First-principles data

With WC, we obtain for the (110) facet of Ti-Ta-Sn compound Ti2TaSn (space group P4/mmm) (9.6 Å thin film) a DOS within ~0.2 eV of E_F of 1.132 states/eV per atom.
Calculations on a neutral platinum-on-aluminum antisite (PtAl) in Ru-Pt-Al compound RuPtAl2 (space group P4/mmm) (32-atom host supercell, chemical potentials taken from the elemental phases) with hybrid DFT (HSE06) (remark: doubtful: it includes the strain energy of another functional's geometry) yield an E_f of 2.8 eV.
Calculations on the Mg-Fe-Pd-In compound Mg6FePd5In2 (space group C2/m) (large pair separation) with DFT (r2SCAN) yield a lattice constant a of 15.63 angstrom, a lattice parameter b of 8.909 angstrom, a unit-cell parameter c of 8.757 angstrom and a closest separation of the Fe atom pair of 5.387 angstrom.
With DFT (r2SCAN), we obtain for the Mn-Fe-Ni compound MnFe3Ni (space group I4mm) a net magnetic moment μ of 2.5 μB/atom.
Calculations on an InSbTe2(11-20) slab (space group R3m) (6.4 Å thin film) with DFT (PBEsol) yield a conduction band minimum below the vacuum level of 4.2 eV.
Calculations on phosphorus-site oxygen (OP) (6-fold site) in MgFe6P4 (magnesium iron phosphide) (space group P-6m2) (1 out of 12) with PBEsol+SOC (remark: doubtful: the cells may be in different spin or electronic states, so their differences needn't come from the stated change) yield a DOS within ~0.4 eV of E_F of 0.925 states/eV per atom, a total magnetic moment per cell of 19.27 μB and a largest local magnetic moment (spin contribution) of 2.100 μB.
Calculations on a neutral magnesium-on-yttrium antisite (MgY) (12-fold site) in Mg-Y-Sn compound MgYSn2 (space group I-42m) (calculated in a cell of 32 atoms) with DFT (r2SCAN) yield a DOS within ~0.4 eV of E_F of 0.270 states/eV per atom.
With DFT (PBEsol), we obtain for an orthorhombic BiMnO3(100) slab (8.4 Å thin film) a surface energy of 0.7 J/m2.